DFT results

FeSi-type RuSi, temperature: 600, doping: 21 by r2SCAN with spin-orbit coupling -> conductivity effective mass m*c at 600 K for an electron concentration of 10²¹ cm⁻³ 1.83 m₀, power factor S²σ at optimal electron doping at 600 K for a relaxation time of 10 fs 82.0 μW/(cm K²), maximum n-type power factor along the best axis at 600 K (τ = 10 fs) 82.0 μW/(cm K²), hole conductivity effective mass at p = 10²¹ cm⁻³ and 600 K 2.29 m₀, power factor S²σ at optimal hole doping at 600 K for a relaxation time of 10 fs 42.9 μW/(cm K²), maximum p-type power factor along the best axis at 600 K (τ = 10 fs) 42.9 μW/(cm K²)